Calculated properties

crystal & space group & system & method & remark & result \\
\hline
nickel(II) oxide (NiO) & - & 2D form & DFT (PBEsol) & - & N(E) within ~0.2 eV of E_F 0.702 states/eV per atom; spin polarization P close to the Fermi level -37.86 %; maximum atom-resolved spin moment 0.851 Bohr magnetons \\
As2CoLi2Mn & P-4m2, no. 115 & -2.4% (001) biaxial strain & DFT (PBE) & - & N(E) within ~0.2 eV of E_F 0.554 states/eV per atom; spin polarization P close to the Fermi level 3.34 %; maximum atom-resolved spin moment 2.497 Bohr magnetons; energy relative to the unstrained structure 4.883 meV/atom; avg. in-plane stress (+ = tension) -2.217 GPa \\
RuCuAl2 & Cmme & -2.4% uniaxial strain along [100] & r2SCAN meta-GGA & - & N(E) within ~0.2 eV of E_F 0.416 states/eV per atom; energy relative to the unstrained structure 8.314 meV/atom; tension-positive uniaxial stress -8.767 GPa \\
Co7Fe & P4/mmm, no. 123 & sheared by +3.38% between the [110] and [001] axes & DFT (PBE) & - & N(E) within ~0.2 eV of E_F 1.077 states/eV per atom; spin polarization P close to the Fermi level -70.62 %; maximum atom-resolved spin moment 2.557 Bohr magnetons; energy relative to the unstrained structure 4.945 meV/atom; shearing stress 4.232 GPa \\
SbVC2 & P63mc & - & DFT (PBE) & - & N(E) within ~0.2 eV of E_F 0.603 states/eV per atom \\
C3Ta2V & Immm, no. 71 & -0.75% (100) biaxial strain & rev-vdW-DF2 & - & N(E) within ~0.2 eV of E_F 0.408 states/eV per atom \\
Co2CuS4Sc & P4/mmm, no. 123 & - & DFT (PBE) & - & N(E) within ~0.2 eV of E_F 0.729 states/eV per atom; spin polarization P close to the Fermi level 0.80 % \\
Ta2Nb3N5 & P-6m2 & +0.8% biaxial strain in the (0001) plane & DFT-LDA & doubtful & N(E) within ~0.2 eV of E_F 0.092 states/eV per atom \\